First-principles data

GGA-PBEsol predicts that the gallium aluminum arsenide GaAlAs<sub>2</sub> in P3m1 (P3m1 order with 50% unlike pairs) has a lattice parameter along the a axis of 3.999 Å, a c-axis lattice parameter of 19.76 Å, a calculated density of 4.487 g/cm3 and an average nearest-neighbour interatomic distance of 2.453 Å. GGA-PBE gives Mo4S2SeTe5 in Pm an orientationally averaged effective hole mass (harmonic average) of 1.284 m₀. r²SCAN gives BaSrHfTiO<sub>6</sub> in F-43m an atomic volume of 13.3 Å³ per atom. GGA-PBE gives MoAg in Pm-3m a DOS within ~0.2 eV of E<sub>F</sub> of 1.410 states/eV per atom and a mean carrier speed at the Fermi energy of 3.866 10⁵ m/s. GGA-PBEsol gives LiNbO<sub>3</sub> (lithium niobate) in C2/m (-0.5% biaxial strain in the (001) plane) a lattice parameter along the a axis of 4.996 Å, a b of 9.568 Å, a c-axis lattice parameter of 5.036 Å, a calculated density of 4.176 g/cm3, an average nearest-neighbour interatomic distance of 1.970 Å and a minimum first-shell distance around O of 1.943 Å. In experiments on unstrained LiNbO3 (R3c), the density is 4.7 g/cm³ (single crystal, Li-deficient). PW91 gives Mg<sub>2</sub>CdIn<sub>2</sub>SiO<sub>8</sub> in Cm (+1.6% biaxial strain in the (001) plane, other dimensions held) a calculated band gap of 1.37 eV. rev-vdW-DF2 predicts that In<sub>2</sub>S<sub>2</sub>Se in P-3m1 has a DOS within ~0.2 eV of E<sub>F</sub> of 0.440 states/eV per atom. GGA-PBEsol gives the cesium lithium bismuth bromide Cs<sub>2</sub>LiBiBr<sub>6</sub> in P4/mmm a calculated band gap of 0.62 eV. revPBE predicts that YNbO4 in P-4m2 (at 6 GPa) (remark: doubtful: the k-points may have missed a band edge, or a crossing of bands) has an orientationally averaged effective hole mass (harmonic average) of 1.585 m₀. HSE gives the calcium cadmium cobalt oxide CaCdCo<sub>4</sub>O<sub>8</sub> in F-43m a calculated direct band gap of 3.670 eV. PET-OMat-S+D3(BJ) (machine-learned potential) predicts that the potassium platinum carbide K<sub>2</sub>PtC<sub>2</sub> in P-3m1 (+2% biaxial strain in the (0001) plane) has an elastic strain energy of 3.654 meV atom⁻¹ and an avg. in-plane stress (+ = tension) of 1.186 GPa. GGA-PBEsol predicts that O-form phosphorus pentoxide has an electron band mass of 0.55 m₀. GGA-PBEsol gives Fe<sub>4</sub>STe<sub>3</sub> in Pmm2 (+1% biaxial strain in the (100) plane) (remark: doubtful) a longest Te bond length in the first coordination shell of 2.556 Å and a strain perpendicular to the (100) plane of -0.362 %. WC gives Hg<sub>2</sub>Cd<sub>4</sub>Se<sub>5</sub>Te in P3m1 a calculated band gap of 0.00 eV. rigid-ion Morse (force field) predicts that the barium zirconium titanium oxide Ba<sub>2</sub>ZrTiO<sub>6</sub> in Fm-3m (+1.5% uniaxial strain along [110]) has a frequency of the lowest Γ-point optical mode (negative values denote imaginary frequencies) of 116.2 cm-1. r²SCAN gives VW2MoSi8 in P2/m a lattice parameter along the a axis of 4.505 Å, a b of 4.508 Å, a c-axis lattice parameter of 7.811 Å, a calculated density of 7.738 g/cm3, an average nearest-neighbour interatomic distance of 2.565 Å and an interaxial angle β in the conventional cell of 90.08 degrees. RPBE predicts that Mg<sub>2</sub>STe in R3m has a calculated direct band gap of 1.571 eV. GGA-PBEsol predicts that the W-Ta compound WTa<sub>6</sub> in Fmmm has a DOS within ~0.2 eV of E<sub>F</sub> of 1.160 states/eV per atom. GGA-PBEsol predicts that CuMgO2 in P-6m2 ((0001) in-plane biaxial strain of +1%) (remark: doubtful) has an avg. in-plane stress (+ = tension) of 1.960 GPa. GGA-PBEsol gives TiGeSi in C2/c a DOS within ~0.2 eV of E<sub>F</sub> of 0.360 states/eV per atom. RPBE gives Zn<sub>5</sub>SSe<sub>3</sub>Te in Imm2 (+1.6% biaxial strain in the (001) plane) an atomic volume of 26.3 Å³ per atom. GGA-PBEsol predicts that FePt2 in I4/mmm (on the lattice of FeNi2) has an average nearest-neighbour interatomic distance of 2.392 Å and an average of the 12 shortest interatomic distances from the Pt site of 2.494 Å. WC gives the hafnium aluminum titanium carbide Hf<sub>2</sub>AlTiC<sub>4</sub> in Pmmm (+1% uniaxial strain along [100]) a DOS within ~0.2 eV of E<sub>F</sub> of 0.325 states/eV per atom. DFT-LDA gives a sheet of SnScSbTe<sub>4</sub> (remark: doubtful) an ionization energy of 4.51 eV.